## Ti$_{2}$Mg$_{2}$CaO$_{7}$ in Imm2
r²SCAN shifted to the HSE06 gap results
refractive index for 589 nm light polarised parallel to the a-axis: 2.11
n (E ∥ b, λ = 589 nm): 2.04
index of refraction along c at a wavelength of 589 nm: 2.08

## FeCsS$_{2}$ in Immm
r²SCAN+rVV10 shifted to the HSE06 gap results
refractive index for 589 nm light polarised parallel to the a-axis: 2.63
n (E ∥ b, λ = 589 nm): 2.32
index of refraction along c at a wavelength of 589 nm: 2.24